Simulation summary

Calculations on a neutral Ti<sub>Cu</sub> center in Al<sub>6</sub>CuTi [P4/mmm, no. 123] (32-atom simulation cell) with DFT (r2SCAN) yield a mean radial shift ⟨Δr⟩ of the defect's first neighbours (negative if inward) of 0.032 angstrom and a displacement d<sub>max</sub> of the most displaced host atom of 0.111 angstrom.
Calculations on a neutral Pt<sub>Co</sub> center (site 1 of 2) in Ni<sub>3</sub>PtCo<sub>4</sub> [Pmma, no. 51] (32-atom simulation cell) with DFT (r2SCAN) yield a mean radial shift ⟨Δr⟩ of the defect's first neighbours (negative if inward) of 0.045 angstrom and a displacement d<sub>max</sub> of the most displaced host atom of 0.092 angstrom.
With DFT (PBEsol), we obtain for a neutral Pt vacancy in PtSTe [P21/m] (24-atom cell) a mean radial shift ⟨Δr⟩ of the defect's first neighbours (negative if inward) of 0.066 angstrom and a displacement d<sub>max</sub> of the most displaced host atom of 0.337 angstrom.
With DFT (r2SCAN), we obtain for a neutral Pt<sub>Rh</sub> center in PtRh<sub>2</sub>Y<sub>5</sub> [Fmmm, no. 69] (32-atom simulation cell) a mean radial shift ⟨Δr⟩ of the defect's first neighbours (negative if inward) of 0.022 angstrom and a displacement d<sub>max</sub> of the most displaced host atom of 0.041 angstrom.
With DFT (r2SCAN), we obtain for a neutral Pt vacancy (site 2 of 2) in FePt3Ni12 [I4/mmm] (32-atom cell) a mean radial shift ⟨Δr⟩ of the defect's first neighbours (negative if inward) of -0.056 angstrom and a displacement d<sub>max</sub> of the most displaced host atom of 0.070 angstrom.
With DFT (r2SCAN), we obtain for a neutral V<sub>Y</sub> center (site 2 of 2) in Y<sub>2</sub>SiMoO<sub>8</sub> [C2, no. 5] (24-atom simulation cell) a mean radial shift ⟨Δr⟩ of the defect's first neighbours (negative if inward) of 0.091 angstrom and a displacement d<sub>max</sub> of the most displaced host atom of 0.279 angstrom.
Calculations on a neutral V<sub>Ac</sub> center in Ac<sub>2</sub>MgO<sub>4</sub> [I4/mmm, no. 139] (35-atom simulation cell) with DFT (r2SCAN) yield a mean radial shift ⟨Δr⟩ of the defect's first neighbours (negative if inward) of 0.236 angstrom and a displacement d<sub>max</sub> of the most displaced host atom of 0.317 angstrom.
With DFT (r2SCAN), we obtain for a neutral Al vacancy (site 2 of 3) in FeIr4Al3 [P4/mmm] (32-atom cell) a mean radial shift ⟨Δr⟩ of the defect's first neighbours (negative if inward) of -0.004 angstrom and a displacement d<sub>max</sub> of the most displaced host atom of 0.056 angstrom.
With DFT (r2SCAN), we obtain for a neutral V<sub>Zn</sub> center in BiZn<sub>2</sub>SbO<sub>6</sub> [R-3, no. 148] (40-atom simulation cell) a mean radial shift ⟨Δr⟩ of the defect's first neighbours (negative if inward) of 0.176 angstrom and a displacement d<sub>max</sub> of the most displaced host atom of 0.343 angstrom.
With hybrid DFT (HSE06), we obtain for a neutral V<sub>Si</sub> center in In<sub>2</sub>GeSiO<sub>7</sub> [Cm, no. 8] (44-atom simulation cell) a mean radial shift ⟨Δr⟩ of the defect's first neighbours (negative if inward) of -0.210 angstrom and a displacement d<sub>max</sub> of the most displaced host atom of 1.165 angstrom.
Calculations on a neutral V<sub>Nb</sub> center (site 3 of 5) in SnZnNb<sub>14</sub> [P4/mmm, no. 123] (32-atom simulation cell) with DFT (r2SCAN) yield a mean radial shift ⟨Δr⟩ of the defect's first neighbours (negative if inward) of -0.183 angstrom and a displacement d<sub>max</sub> of the most displaced host atom of 0.184 angstrom.
With r²SCAN+D3(BJ), we obtain for a neutral vacant Hf site (site 4 of 4) in Hf4SSeTe6 [Pm] (24-atom cell) a mean radial shift ⟨Δr⟩ of the defect's first neighbours (negative if inward) of 0.240 angstrom and a displacement d<sub>max</sub> of the most displaced host atom of 1.799 angstrom.
Calculations on a neutral V<sub>Al</sub> center in ordered AlAs<sub>0.5</sub>Sb<sub>0.5</sub> [R-3m, no. 166] (28-atom simulation cell) with DFT (r2SCAN) yield a mean radial shift ⟨Δr⟩ of the defect's first neighbours (negative if inward) of -0.090 angstrom and a displacement d<sub>max</sub> of the most displaced host atom of 0.399 angstrom.
With DFT (r2SCAN), we obtain for a neutral Ge vacancy (site 2 of 12) in Ge3Si [Cm] (64-atom cell) a mean radial shift ⟨Δr⟩ of the defect's first neighbours (negative if inward) of -0.227 angstrom and a displacement d<sub>max</sub> of the most displaced host atom of 0.288 angstrom.
With DFT (r2SCAN), we obtain for a neutral Se vacancy (next to 2 Ag and 2 Sn) in Ag2SnSe3 [Cm] (36-atom cell) a mean radial shift ⟨Δr⟩ of the defect's first neighbours (negative if inward) of 0.125 angstrom and a displacement d<sub>max</sub> of the most displaced host atom of 0.666 angstrom.
With hybrid DFT (HSE06), we obtain for a neutral V<sub>O</sub> center (next to 2 Ga and 1 Ge) in Ga<sub>2</sub>Sc<sub>2</sub>GeO<sub>8</sub> [C2/m, no. 12] (26-atom simulation cell) a mean radial shift ⟨Δr⟩ of the defect's first neighbours (negative if inward) of -0.007 angstrom and a displacement d<sub>max</sub> of the most displaced host atom of 0.198 angstrom.